Simulation summary

Calculations on a sheet of BP (two layers, turned 180°, B over a hollow) with HSE06 hybrid DFT yield an electron affinity of 4.13 eV.
Calculations on an ultrathin sheet of PtSSe (two layers, parallel, Se over Se) with DFT-LDA (remark: doubtful) yield an electron affinity of 5.58 eV.
Calculations on an ultrathin sheet of molybdenum disulfide (two layers, turned 180°, S over S) with r2SCAN+rVV10 yield an electron affinity of 4.23 eV.
With PBE+D3(BJ), we obtain for an ultrathin sheet of indium monotelluride (two layers, turned 180°, Te over a hollow) an electron affinity of 4.03 eV.
Calculations on an ultrathin sheet of cadmium chloride with PBE+D3(BJ) yield an electron affinity of 4.03 eV.
Calculations on an ultrathin sheet of In2SeS (two layers, turned 180°, S over Se) with PBE+D3(BJ) (remark: doubtful) yield an electron affinity of 4.38 eV.
Calculations on an ultrathin sheet of Sc2SeTe2 with PW91 (remark: doubtful) yield an electron affinity of 4.79 eV.
With optB88-vdW, we obtain for an ultrathin sheet of molybdenum ditelluride (two layers, turned 180°, Te over a hollow) an electron affinity of 4.07 eV.
With HSE06 hybrid DFT, we obtain for a sheet of Ga2TeSe (two layers, turned 180°, Te over a hollow) (remark: doubtful) an electron affinity of 4.21 eV.
With vdW-DF-cx, we obtain for an ultrathin sheet of LuTlPI (two layers, turned 180°, Tl over Lu) (remark: doubtful) an electron affinity of 4.09 eV.
With r2SCAN meta-GGA, we obtain for a sheet of ScBiSe2Te (two layers, turned 180°, Te over Sc) (remark: doubtful) an electron affinity of 6.33 eV.
Calculations on an ultrathin sheet of SnBiSbS4 (two layers, parallel, S over S) with PBE0@PBE (remark: doubtful) yield an electron affinity of 4.74 eV.